Simulation summary

r²SCAN on r²SCAN+rVV10 geometries run on substrate-free ZrO₂ film 8 cation layers thick, cut parallel to the (110) plane of the monoclinic P21/c crystal, 1 HCl adsorbed on each surface per 39 Å² cell (remark: not checked against measurements; sensitive to the arrangement of H) finished: unsigned vacuum potential jump ΔV_vac between opposite faces = 0.00 eV